Computed values

Task: estimate the LDA result for 2H-vanadium ditelluride (P6_3/mmc, No. 194).
Answer: energy of formation -0.30 eV per atom